DFT results

tetragonal ZnZr₂ [I4/mmm] was studied in GGA-PBE, where its density of states within about 0.2 eV of the Fermi energy equals 1.097 states/eV per atom.

Within r²SCAN, tetragonal LaFeSi [P4/nmm] (at 10 GPa) is found to have a density of states within about 0.2 eV of the Fermi energy of 0.804 states/eV per atom.

rhombohedral MoNb₄C₂N₃ [R-3m] (at 5 GPa) was studied in AM05 (remark: doubtful: the k-mesh, or the interpolation on it, may be too coarse), where its density of states within about 0.2 eV of the Fermi energy equals 0.494 states/eV per atom.

monoclinic B₂NSb [C2/m] was studied in rev-vdW-DF2, where its density of states within about 0.2 eV of the Fermi energy equals 0.082 states/eV per atom.